{"compound": "NbWSi4", "space_group": "P2_1/m", "system": "-1.2% isotropic strain within the (001) plane", "method": "PBEsol", "density of states within about 0.4 eV of the Fermi level [states/eV per atom]": 0.254, "energy relative to the unstrained cell [meV/atom]": 7.085, "mean in-plane stress, positive in tension [GPa]": -6.789}
{"compound": "Cu6SbAsSe8", "space_group": "Amm2", "system": "+0.75% isotropic strain within the (001) plane", "method": "PBEsol", "density of states within about 0.4 eV of the Fermi level [states/eV per atom]": 0.394, "energy relative to the unstrained cell [meV/atom]": 0.502, "mean in-plane stress, positive in tension [GPa]": 0.496}
{"compound": "Ti2TaCo6Pt3", "space_group": "Pmm2", "method": "LDA", "density of states within about 0.4 eV of the Fermi level [states/eV per atom]": 0.903}
{"compound": "ZrTi7Si8", "space_group": "Amm2", "system": "-2.4% biaxial strain in the (100) plane", "method": "LDA (VWN)", "density of states within about 0.4 eV of the Fermi level [states/eV per atom]": 0.599}
{"compound": "In2Sc4N3Sb3", "space_group": "P3m1", "method": "r2SCAN+SOC", "density of states within about 0.4 eV of the Fermi level [states/eV per atom]": 0.404}
{"compound": "ordered TiGe0.25Si1.75", "space_group": "C2", "system": "+3% uniaxial deformation along [001]", "method": "rev-vdW-DF2", "density of states within about 0.4 eV of the Fermi level [states/eV per atom]": 0.383}
{"compound": "Ti5HfCN5", "space_group": "Cm", "method": "BLYP", "density of states within about 0.4 eV of the Fermi level [states/eV per atom]": 0.373}
{"compound": "ordered Hf0.125Ti0.875Si", "space_group": "Fmmm", "system": "+3% isotropic strain within the (100) plane", "method": "PBEsol", "density of states within about 0.4 eV of the Fermi level [states/eV per atom]": 0.618, "energy relative to the unstrained cell [meV/atom]": 15.51, "mean in-plane stress, positive in tension [GPa]": 5.747}
{"compound": "Cr3O", "space_group": "P-31c", "system": "+2.4% uniaxial strain along [0001]", "method": "PBEsol", "density of states within about 0.4 eV of the Fermi level [states/eV per atom]": 1.150, "energy relative to the unstrained cell [meV/atom]": 3.158}
{"compound": "Co3NiSi8", "space_group": "Cmmm", "method": "LAK", "density of states within about 0.4 eV of the Fermi level [states/eV per atom]": 0.248}
{"compound": "MoTe2", "space_group": "P2_1/m", "method": "LDA (VWN)", "density of states within about 0.4 eV of the Fermi level [states/eV per atom]": 0.371}
{"compound": "MoReSn2Se8", "space_group": "P3m1", "system": "at the lattice parameters of MoReSn2S8", "method": "PBE", "density of states within about 0.4 eV of the Fermi level [states/eV per atom]": 0.492}
{"compound": "VMo2N3", "space_group": "P-6m2", "method": "LDA", "density of states within about 0.4 eV of the Fermi level [states/eV per atom]": 0.488}
{"compound": "TiHfCN", "space_group": "Pm", "system": "+1.6% uniaxial strain along [001], other dimensions held", "method": "PBEsol", "density of states within about 0.4 eV of the Fermi level [states/eV per atom]": 0.299, "energy relative to the unstrained cell [meV/atom]": 4.284, "uniaxial stress, positive in tension [GPa]": 8.034}
{"compound": "NbWMo2S8", "space_group": "Imm2", "system": "+0.5% biaxial strain in the (010) plane", "method": "r2SCAN+D3(BJ)", "density of states within about 0.4 eV of the Fermi level [states/eV per atom]": 0.210, "energy relative to the unstrained cell [meV/atom]": 0.806, "mean in-plane stress, positive in tension [GPa]": 1.391}
{"compound": "Hf3WO8", "space_group": "P-4m2", "method": "PBEsol", "density of states within about 0.4 eV of the Fermi level [states/eV per atom]": 0.313}
{"compound": "Nb5N6", "space_group": "P6_3/mcm", "system": "(0001) in-plane biaxial strain of +3%, no out-of-plane cell relaxation", "method": "PBEsol", "density of states within about 0.4 eV of the Fermi level [states/eV per atom]": 0.334, "energy relative to the unstrained cell [meV/atom]": 39.55, "mean in-plane stress, positive in tension [GPa]": 18.34}
{"compound": "Ta10Ge3Si3", "space_group": "Fmm2", "system": "+2.4% uniaxial strain along [100]", "method": "r2SCAN", "density of states within about 0.4 eV of the Fermi level [states/eV per atom]": 0.348}
{"compound": "TaSi5C3Ge3", "space_group": "Cm", "method": "LDA", "density of states within about 0.4 eV of the Fermi level [states/eV per atom]": 0.306}
{"compound": "GeSn2C3", "space_group": "C2/m", "method": "SCAN", "density of states within about 0.4 eV of the Fermi level [states/eV per atom]": 0.283}
{"compound": "ordered NbAs0.375P0.625", "space_group": "Cm", "system": "+3% isotropic strain within the (001) plane", "method": "PBE", "remark": "doubtful: the average over energy may be far from the value at the Fermi level itself, and can even change the other way", "density of states within about 0.4 eV of the Fermi level [states/eV per atom]": 0.319}
{"compound": "TaSi3C4", "space_group": "P3m1", "system": "uniaxial ε_[11-20] = +3%, ε⊥ = 0", "method": "PBE", "density of states within about 0.4 eV of the Fermi level [states/eV per atom]": 0.154, "energy relative to the unstrained cell [meV/atom]": 12.36, "uniaxial stress, positive in tension [GPa]": 11.34}
{"compound": "μ-phase Ta7Fe6", "method": "r2SCAN", "density of states within about 0.4 eV of the Fermi level [states/eV per atom]": 0.835, "spin polarisation near the Fermi level [%]": 4.01, "largest spin moment on one atom [μB]": 1.909}
{"compound": "WSn3Se3Te5", "space_group": "P3m1", "method": "vdW-DF-C09", "density of states within about 0.4 eV of the Fermi level [states/eV per atom]": 0.521}